Computed values

| formula | symmetry | case | theory | remark | average electron effective mass [m₀] | measured |
|---|---|---|---|---|---|---|
| SrO (strontium monoxide) | P63/mmc, #194 | - | WC | - | 0.33 | SrO (Fm-3m): electron mass 0.77 m_e (polaron, Hall mobility) |
| Cu2MnI4 | Fmm2, #42 | - | GGA-PBEsol | doubtful | 3.26 | - |
| La3NbO7 | Cmcm, #63 | - | HSE | doubtful | 1.51 | - |
| C18H12 | C2/c, #15 | - | r²SCAN+D3(BJ) | - | 1.27 | - |
| Ba2BiTaO6 | C2/m | -1.5% uniaxial strain along [010] | r²SCAN | - | 0.50 | - |
| LaSeBr | Pnma, #62 | - | r²SCAN | - | 1.05 | - |
| BiGa2AlN4 | I-4 | - | r²SCAN | - | 0.54 | - |
| C7H8S | P21 | - | SCC-DFTB+LJ (tight binding) | doubtful | 8.96 | - |
| CuBSSe | Cc, #9 | - | GGA-PBEsol | - | 0.43 | - |
| CaPb3Ge2O8 | C2, #5 | - | HSE | - | 1.21 | - |
| PbMoO4 | I41/a | at 16 GPa | TASK | - | 0.97 | - |
| C6H3F3 | C2/c | - | rVV10 | - | 3.09 | - |